DFT results

Task: estimate the r2SCAN result for Mo6 O72 Sc1 Y35 (space group P1).
Answer: volume 13.4 Å^3/atom

Q: What does PBEsol give for Ca1 O3 Rh1 (space group Cmcm)?
A: The volume is 10.9 Å^3/atom.